## CTi4 [I41/amd], on the lattice of V4C
LAK results
N(E) within ~0.2 eV of E_F: 0.779 states/eV per atom

## Cu2S2SiTe [Imm2]
GGA-PBEsol results
mean atomic volume: 19.6 Å³ per atom